According to HSE, a Si vacancy near the interface of HfO2/SiO2 on Si(110) (0.6 Å into the Si from interface 4, the lower (110) face of Si against SiO2, at a site bonded to 1 O + 3 Si) (remark: one site in one model; one charge is only metastable; the defect moves or rebonds away from this site; includes a wider rearrangement of the stack; this method missed its lab check; includes rebonding) has a vertical level above valence band of Si (charge -1 to 0) of 0.65 eV, a relaxation energy after the vertical transition (charge -1 to 0) of 1.21 eV and a mass-weighted displacement ΔQ between the charge states (0/-1) of 29.7 amu^½ Å.